Calculated properties

When a Zn atom (bonded to 4 O; 3.80 Å from the defect) at interstitial H (charge -1; as a hydroxyl; nearest metals Zn at 2.4 Å, Zn at 2.4 Å, Ga at 2.5 Å, In at 2.9 Å and Ga at 2.9 Å) in InGaZnO4 (amorphous, low density, 5.53 g/cm³) is calculated with LAK on r²SCAN geometries (remark: such values missed their lab check; a learned potential made the glass; metals trap two of the electrons, and in HSE06 such forms are almost never as stable as charge +1; includes a lasting rearrangement of the glass; the sign means little, as η is near 1), the nuclear quadrupole coupling constant C_Q of ⁶⁷Zn is -17.9 MHz.
When a Zn atom (bonded to 4 O; 2.10 Å from the defect) at an O vacancy (charge +2; the missing O was bonded to 1 In, 1 Ga and 2 Zn; nearest metals Zn at 2.1 Å, In at 2.5 Å, Ga at 2.6 Å, Zn at 2.7 Å and Zn at 3.5 Å) in amorphous In-Ga-Zn-O (In:Ga:Zn = 4:2:3) is calculated with LAK on r²SCAN geometries (remark: such values missed their lab check; a learned potential made the glass; includes a lasting rearrangement of the glass; the sign means little, as η is near 1), the nuclear quadrupole coupling constant C_Q of ⁶⁷Zn is -18.2 MHz.
We ran DFT (r2SCAN) on a Zn atom (bonded to 3 O; to 4 O without the defect; 3.64 Å from the defect) at interstitial H (charge -1; as H on metal; nearest metals Zn at 1.7 Å, In at 2.0 Å, In at 2.8 Å, In at 3.0 Å and Zn at 3.1 Å) in amorphous In-Ga-Zn oxide (In:Ga:Zn = 5:1:6) (remark: such values missed their lab check; a learned potential made the glass; usually not the lowest form at this charge) and found that its nuclear quadrupole coupling constant C_Q of ⁶⁷Zn is 44.5 MHz and its electric field gradient asymmetry parameter is 0.59.
We ran LAK on r²SCAN geometries on a Zn atom (bonded to 5 O; 3.57 Å from the defect) at an O vacancy holding one H (charge +1; as H on metal; the missing O was bonded to 4 Zn; nearest metals Zn at 1.7 Å, Zn at 2.1 Å, Zn at 2.7 Å, Zn at 2.7 Å and Ga at 3.2 Å) in amorphous GaZnO_x (Ga/Zn = 1/5) (remark: such values missed their lab check; a learned potential made the glass) and found that its nuclear quadrupole coupling constant C_Q of ⁶⁷Zn is -18.6 MHz.
We ran LAK on r²SCAN geometries on a Zn atom (bonded to 5 O; 2.66 Å from the defect) at interstitial H (charge +1; as a hydroxyl; nearest metals Zn at 2.5 Å, Zn at 2.7 Å, In at 2.7 Å, Zn at 2.7 Å and Ga at 2.8 Å) in amorphous In-Ga-Zn-O (In:Ga:Zn = 1:3:6) (remark: such values missed their lab check; a learned potential made the glass; includes a lasting rearrangement of the glass) and found that its nuclear quadrupole coupling constant C_Q of ⁶⁷Zn is -26.3 MHz.
When a Zn atom (bonded to 4 O; 3.21 Å from the defect) at an O vacancy (charge +2; the missing O was bonded to 4 Zn; nearest metals Zn at 1.7 Å, Zn at 2.1 Å, Zn at 2.9 Å, Zn at 2.9 Å and Zn at 3.0 Å) in amorphous InZnO_x (In/Zn = 1/5) is calculated with DFT (r2SCAN) (remark: such values missed their lab check; a learned potential made the glass), the nuclear quadrupole coupling constant C_Q of ⁶⁷Zn is 20.6 MHz and the electric field gradient asymmetry parameter is 0.64.
We ran DFT (r2SCAN) on a Zn atom (bonded to 4 O; 2.52 Å from the defect) at interstitial H (charge -1; as a hydroxyl; nearest metals Zn at 2.3 Å, Zn at 2.5 Å, In at 2.5 Å, In at 2.8 Å and Ga at 3.0 Å) in amorphous In-Ga-Zn-O (In:Ga:Zn = 3:1:1) (remark: such values missed their lab check; a learned potential made the glass; metals trap two of the electrons, and in HSE06 such forms are almost never as stable as charge +1; includes a lasting rearrangement of the glass) and found that its nuclear quadrupole coupling constant C_Q of ⁶⁷Zn is 29.0 MHz and its electric field gradient asymmetry parameter is 0.47.
We ran HSE06 on r²SCAN geometries on a Zn atom (bonded to 4 O; 3.83 Å from the defect) at an O vacancy (charge 0; the missing O was bonded to 1 In, 1 Ga and 2 Zn; nearest metals Ga at 1.4 Å, Zn at 1.4 Å, In at 2.5 Å, Zn at 2.7 Å and Zn at 3.4 Å) in amorphous In-Ga-Zn-O (In:Ga:Zn = 1:3:2) (remark: such values missed their lab check; a learned potential made the glass) and found that its nuclear quadrupole coupling constant C_Q of ⁶⁷Zn is 9.6 MHz.
When a Zn atom (bonded to 4 O; 3.40 Å from the defect) at an O vacancy (charge +2; the missing O was bonded to 1 In and 3 Zn; nearest metals Zn at 2.4 Å, Zn at 2.4 Å, Zn at 2.4 Å, In at 2.6 Å and Zn at 3.1 Å) in amorphous In-Ga-Zn-O (In:Ga:Zn = 1:1:4) is calculated with LAK on r²SCAN geometries (remark: such values missed their lab check; a learned potential made the glass; includes a lasting rearrangement of the glass), the nuclear quadrupole coupling constant C_Q of ⁶⁷Zn is 20.4 MHz.
When a Zn atom (bonded to 4 O at 1.92 to 1.99 Å) in amorphous InZnO_x (In/Zn = 1/3) (pristine, quenched model 1) is calculated with LAK on r²SCAN geometries (remark: such values missed their lab check; a learned potential made the glass), the nuclear quadrupole coupling constant C_Q of ⁶⁷Zn is 19.7 MHz.
We ran DFT (r2SCAN) on a Zn atom (bonded to 4 O; 3.92 Å from the defect) at an O vacancy holding one H (charge +1; as H on metal; the missing O was bonded to 3 In and 1 Zn; nearest metals In at 1.9 Å, In at 2.5 Å, Zn at 2.6 Å, In at 2.7 Å and In at 3.3 Å) in amorphous In-Ga-Zn-O (In:Ga:Zn = 2:1:1) (remark: such values missed their lab check; a learned potential made the glass; includes a lasting rearrangement of the glass) and found that its nuclear quadrupole coupling constant C_Q of ⁶⁷Zn is 24.8 MHz and its electric field gradient asymmetry parameter is 0.64.
When a Zn atom (bonded to 4 O at 1.90 to 2.01 Å) in amorphous In-Zn oxide (In:Zn = 1:1) (defect-free, quenched sample 4) is calculated with r²SCAN with semicore states (remark: such values missed their lab check; a learned potential made the glass), the nuclear quadrupole coupling constant C_Q of ⁶⁷Zn is 25.5 MHz.
When a Zn atom (bonded to 4 O at 1.94 to 2.12 Å) in amorphous In-Ga-Zn-O (In:Ga:Zn = 2:2:1) (pristine, quenched model 2) is calculated with LAK on r²SCAN geometries (remark: such values missed their lab check; a learned potential made the glass), the nuclear quadrupole coupling constant C_Q of ⁶⁷Zn is -17.9 MHz.
We ran DFT (r2SCAN) on a Zn atom (bonded to 4 O at 1.82 to 2.32 Å) in amorphous In-Ga-Zn oxide (In:Ga:Zn = 2:1:2) (defect-free, quenched sample 2) (remark: such values missed their lab check; a learned potential made the glass) and found that its nuclear quadrupole coupling constant C_Q of ⁶⁷Zn is -38.8 MHz and its electric field gradient asymmetry parameter is 0.75.
We ran DFT (r2SCAN) on a Zn atom (bonded to 4 O; 2.53 Å from the defect) at interstitial H (charge -1; as a hydroxyl; nearest metals Ga at 2.3 Å, Zn at 2.4 Å, Zn at 2.5 Å, Zn at 2.5 Å and In at 3.1 Å) in amorphous In-Ga-Zn-O (In:Ga:Zn = 1:1:2) (remark: such values missed their lab check; a learned potential made the glass; it may ionize in a larger cell; metals trap two of the electrons, and in HSE06 such forms are almost never as stable as charge +1; the sign means little, as η is near 1) and found that its nuclear quadrupole coupling constant C_Q of ⁶⁷Zn is 35.2 MHz and its electric field gradient asymmetry parameter is 0.95.